DFT results

compound; symmetry; case; functional; result
WMoRuNi; Pmm2, orthorhombic; +1.6% uniaxial strain along [010], other dimensions held; r2SCAN meta-GGA; "density of states within about 0.2 eV of the Fermi level 0.947 states/eV per atom; mean Fermi velocity 3.538 10⁵ m/s; energy relative to the unstrained cell 5.064 meV/atom; uniaxial stress, positive in tension 7.422 GPa"
Ag₄CuIn₃; P3m1, trigonal; -; optB88-vdW; density of states within about 0.2 eV of the Fermi level 0.283 states/eV per atom
Pt3CoGe4; Pm; -; HSE06 hybrid DFT; density of states within about 0.2 eV of the Fermi level 0.237 states/eV per atom
TiNiAl; P6₃/mmc, hexagonal; -; DFT-LDA; density of states within about 0.2 eV of the Fermi level 0.729 states/eV per atom
ordered CoZnSn₀.₅Ge₀.₅; Amm2, orthorhombic; -; r2SCAN-L; density of states within about 0.2 eV of the Fermi level 0.638 states/eV per atom
Mo₄WAl; C2/m, monoclinic; +2% biaxial strain in the (001) plane, other dimensions held; DFT (PBEsol); "density of states within about 0.2 eV of the Fermi level 0.597 states/eV per atom; energy relative to the unstrained cell 21.28 meV/atom; mean in-plane stress, positive in tension 10.62 GPa"
TiRuAl5; P4/mmm; -; r2SCAN meta-GGA; density of states within about 0.2 eV of the Fermi level 0.385 states/eV per atom
Cu3AsS4; I-42m; -2.4% biaxial strain in the (100) plane; DFT (PBEsol); "density of states within about 0.2 eV of the Fermi level 0.150 states/eV per atom; energy relative to the unstrained cell 6.412 meV/atom; mean in-plane stress, positive in tension -2.350 GPa"
Mo₄CoRh; F4̄3m, cubic; on the lattice of Cr4CoRh; MS-B86bl; density of states within about 0.2 eV of the Fermi level 0.616 states/eV per atom
Hf₄InC₂Bi; P6̄m2, hexagonal; on the lattice of Hf4InC2Sb; DFT-LDA; density of states within about 0.2 eV of the Fermi level 0.288 states/eV per atom
HfTaSnSe6; P3m1; -; DFT-LDA; density of states within about 0.2 eV of the Fermi level 0.289 states/eV per atom
Hf₂VS₆; R3̄, rhombohedral; +1.5% biaxial strain in the (0001) plane; rev-vdW-DF2; "density of states within about 0.2 eV of the Fermi level 0.532 states/eV per atom; spin polarisation near the Fermi level 96.18 %; largest spin moment on one atom 1.073 μB; energy relative to the unstrained cell 4.078 meV/atom; mean in-plane stress, positive in tension 2.210 GPa"
CaSc2Pt3; P4/mmm; -; N12; density of states within about 0.2 eV of the Fermi level 0.554 states/eV per atom
CaIr₂In₂; I4/mmm, tetragonal; +2% uniaxial strain along [001]; r2SCAN meta-GGA; "density of states within about 0.2 eV of the Fermi level 0.427 states/eV per atom; energy relative to the unstrained cell 2.378 meV/atom; uniaxial stress, positive in tension 1.688 GPa"
Ni₄Rh; I4/m, tetragonal; -; DFT-LDA; "density of states within about 0.2 eV of the Fermi level 1.647 states/eV per atom; spin polarisation near the Fermi level -34.05 %; largest spin moment on one atom 0.655 μB"
MgTiAu₄; Cmmm, orthorhombic; -; DFT-LDA; density of states within about 0.2 eV of the Fermi level 0.371 states/eV per atom